First-principles data

| Compound | Symmetry | Case | Theory | Remark | Result |
|---|---|---|---|---|---|
| Ge$_{3}$Si$_{7}$ | I$\bar{4}$m2 | - | MACE-MPA-0 (machine-learned potential) | - | ΔH$_{f}$ 0.01 eV/atom |
| Hf$_{2}$AlC MAX phase | - | - | SevenNet-0 (machine-learned potential) | - | bulk modulus B 137 GPa |
| CaCdO$_{2}$ | R$\bar{3}$m | - | DFT (PBEsol) | - | static relative permittivity 16.2 |
| HfTiZr$_{6}$ | Cmmm | - | DFT (PBEsol) | - | lowest optical phonon frequency at Γ (imaginary shown as negative) -105.8 cm^-1 |
| MgSiPSb | I2$_{1}$2$_{1}$2$_{1}$ | - | hybrid DFT (HSE06) | - | calculated smallest direct gap 1.332 eV |
| Ca3Zr2TiN6 | C2/m | - | TASK | - | calculated band gap 1.08 eV |
| RuAuZnSn | F$\bar{4}$3m | - | DFT (r2SCAN) | - | volume 16.3 Å³/atom |
| Ga3Sb3Te4Se2 | P-1 | - | DFT (r2SCAN) | - | lowest optical phonon frequency at Γ (imaginary shown as negative) -61.19 cm^-1 |
| SrLa$_{2}$ZrO$_{6}$ | R3 | - | DFT (r2SCAN) | - | Θ$_{D}$ (elastic) 383.5 K |
| ScCu$_{2}$Ga$_{4}$ | R$\bar{3}$m | - | r2SCAN+SOC | - | ΔH$_{f}$ -0.32 eV/atom |
| Fr$_{3}$CsPt$_{2}$H$_{4}$ | Amm2 | +1.5% equibiaxial strain in (100) | DFT (r2SCAN) | without LO-TO splitting | highest-frequency Γ mode without LO–TO splitting 1969 cm^-1 |
| AlTaO$_{4}$ | Cmmm | - | DFT (PBEsol) | - | average high-frequency dielectric constant 4.667; n$_{avg}$ (long-wavelength limit, mean over directions) 2.160 |
| PNO | I2$_{1}$2$_{1}$2$_{1}$ | - | HSE06+BSE | - | E$_{b}$^exc of the direct-exciton ground state 0.994 eV; energy of the lowest optically active exciton 6.220 eV; index of refraction n at a wavelength of 589 nm accounting for electron-hole attraction 1.859 |
| Cd3Ir2Ag | P4/mmm | - | DFT (PBEsol) | - | bulk modulus B 149 GPa |
| InBiS2 | C2/m | - | DFT (LDA) | - | volume 25.1 Å³/atom |
| Ta2WNi | P4/mmm | - | DFT (PBEsol) | - | lowest optical phonon frequency at Γ (imaginary shown as negative) 96.48 cm^-1 |
| ZrTi$_{2}$N$_{3}$ | P4/nmm | - | HISS | - | calculated band gap 0.00 eV |
| Y$_{6}$AlCr$_{2}$N$_{3}$ | C2/m | - | hybrid DFT (HSE06) | not the ground state | ΔH$_{f}$ -0.80 eV/atom |
| ScIn$_{4}$GaN$_{6}$ | C2/m | - | PET-OMAD-S (machine-learned potential) | without LO-TO splitting | highest-frequency Γ mode without LO–TO splitting 582 cm^-1 |
| Cu$_{2}$InAlS$_{4}$ | I$\bar{4}$2m | - | DFT (r2SCAN) | without LO-TO splitting | highest-frequency Γ mode without LO–TO splitting 452 cm^-1 |
| Y$_{2}$AsO$_{2}$ | I4/mmm | - | WC | - | ΔH$_{f}$ -2.86 eV/atom |
| Mg$_{3}$Sb$_{2}$O$_{8}$ | R$\bar{3}$m | - | r2SCANh | - | calculated band gap 2.98 eV |
| beta-Ti3Au | Pm-3n | - | r2SCAN-L | - | DOS within ~0.4 eV of E$_{F}$ 1.100 states/eV per atom |
| KLaTi$_{2}$O$_{6}$ | C2/m | - | hybrid DFT (HSE06) | - | ΔH$_{f}$ -3.14 eV/atom |